compound  symmetry  system  functional  remark  result  experiment
ordered Mg0.25Zn0.75O  I-42m, No. 121  biaxially strained by +2.4% in the (001) plane  PBEsol  -  lattice constant a 4.663 Å; lattice constant c 8.783 Å  -
body-centered cubic V  -  -  r²SCAN  -  density of states within about 0.4 eV of the Fermi level 1.557 states/eV per atom; Drude plasma energy (mean over directions) 8.179 eV; resistivity times mean free path, ρλ (mean over directions) 3.547 10⁻¹⁶ Ω m²  plasma energy = 5.2 eV
BiSbSe2Te  -  Cl substituting for Te in a sheet, 1 in 7  PBEsol  doubtful  work function 4.50 eV  -
YSc2In2N5  I4mm  (110) surface, 4.7 Å film  revTPSS  -  ionization potential 3.70 eV  -
CdSiN2  R3m  (11-20) surface, 4.7 Å film  PBEsol  -  ionization potential 5.21 eV  -
Y3Si2I  P-3m1, No. 164  H_i (q = 0), 24-atom supercell, elemental reference states  PBE  doubtful: it includes the strain energy of another functional's geometry  defect formation energy -0.31 eV  -
ScV4N5  P4/mmm  neutral V vacancy, 30-atom cell, from the pure elements  PBE  -  defect formation energy 3.25 eV  -
ordered Mg0.5Hg0.5S  P-4m2, No. 115  V_S (q = 0), supercell of 32 atoms  HSEsol  -  calculated widest gap near the Fermi level 2.403 eV; calculated gap between filled and empty levels 2.403 eV  -
In6PAs4Sb  R3  Ge substituting for As (site 2 of 2), 1 in 8  PBE  -  lattice constant a 7.569 Å; lattice constant c 21.70 Å; mean distance from the doped site to its 4 nearest neighbours 2.642 Å; change in volume per atom 0.116 %  -
ordered Hf0.25Zr0.75O2  Pmm2, No. 25  vanadium-for-Zr substitution (site 2 of 2), 1/6 substitution  PBEsol  -  net spin moment of the cell 0.999 μB; largest spin moment on one atom 0.931 μB  -
Bi3SbSe2Te4  Cm, No. 8  -  SevenNet-0+D3(BJ) (machine-learned potential)  -  volume 31.2 Å³ per atom  -
Sr2Pb3  P4/mbm  -  PBEsol  -  density of states within about 0.2 eV of the Fermi level 0.582 states/eV per atom  -
(010) HfTi2CN2 surface  Imm2, No. 44  4.3 Å thick film  PBEsol  -  mean distance to the nearest neighbour 2.090 Å; distance between the film's outermost nuclei 2.350 Å; shortest distance between two atoms 2.061 Å  -
ordered GaP0.8Sb0.2  I-4m2, No. 119  -  SevenNet-0 (machine-learned potential)  without LO-TO splitting  top optical phonon 322 cm⁻¹  -
ZrTiSi2  Pmn21  -  PBE  -  lattice constant a 3.727 Å; lattice constant b 6.771 Å; lattice constant c 5.182 Å; density 4.959 g/cm³; mean distance to the nearest neighbour 2.545 Å; shortest distance between two atoms 2.443 Å  -
HfZrN  Pmn21  neutral Hf vacancy, 24-atom cell  r2SCAN+SOC  -  density of states within about 0.4 eV of the Fermi level 0.515 states/eV per atom  -